{"formula": "(NH4)2Fe(C2O4)Cl3·2H2O", "sg": "P21/m", "xc": "HSE", "calculated band gap [eV]": 3.5}